DFT results

YHfNi (P4/nmm), (100) surface, 13.3 Å film by r²SCAN -> work function Φ 3.3 eV
AuCu2In4(100) (C2/m), 3.6 Å thin film by LDA -> work function Φ 4.0 eV
ScTi3In3 (P63/m), (0001) surface, 11.7 Å film by GGA-PBEsol -> work function Φ 4.2 eV
BaMo3Se3(0001) (P6_3/m), 11.2 Å thin film by r2SCAN+D3(BJ)-ATM -> work function Φ 3.1 eV
V2MoO6 (P42/mnm), (001) surface, 8.2 Å film by GGA-PBEsol -> work function Φ 4.3 eV
VMo2CrN4(11-20) (P-6m2), 5.5 Å thin film by r²SCAN -> work function Φ 4.1 eV
ZrTiPdIn(110) (P4mm), 12.8 Å thin film by HSEsol -> work function Φ 4.1 eV
Zr6VGa2 (P-62m), (10-10) surface, 13.0 Å film by GGA-PBEsol -> work function Φ 3.6 eV